Simulation summary

Ga7NP3As3 (space group R3m) by SevenNet-0 (machine-learned potential) → volume 21 Å³/atom
Ta<sub>2</sub>TiSi<sub>2</sub>C<sub>5</sub> (space group P3m1), 10% unlike-species pairs, P3m1 ordering by HSE06 (remark: doubtful: it includes the strain energy of another functional's geometry) → ΔE relative to the P3m1 ordered structure (20% unlike pairs) -4.621 meV atom⁻¹
Ti<sub>2</sub>RuNi<sub>2</sub>Si<sub>5</sub> (space group P4/mmm) by PBEsol → B<sub>0</sub> 181 GPa
MgTiZn (space group P4/nmm), fixed MgHfZn cell by PBEsol → mean density of states in a window of roughly ±0.2 eV centred on E<sub>F</sub> 0.729 states/eV per atom